Calculated properties

At the r2SCAN+rVV10 level, Sc₅Ge₃(0001) [P6₃/mcm]/SrWO₄(112) [I4₁/a] shows a closest atomic contact across the interface of 1.99 Å and an interface dipole (ID) of -0.73 eV.
According to r2SCAN+rVV10, RuO₂(100) [P4₂/mnm]/MoS₂(0001) [P6₃/mmc] has a closest atomic contact across the interface of 2.87 Å and an interface dipole (ID) of 0.27 eV.